We ran TASK on a carbon dangling bond (three silicon neighbors) with added sulfur near the interface between SiO2 and the polar faces of 4H-SiC (1.0 Å into the 4H-SiC from interface 2, the C face, (000-1), of 4H-SiC against SiO2) (remark: one site in one model; shallow levels aren't counted; a lower structure may be missing) and found that its most stable defect charge state at the valence-band edge of 4H-SiC is 1 e and its stable charge state for E_F at the 4H-SiC conduction band minimum is -1 e.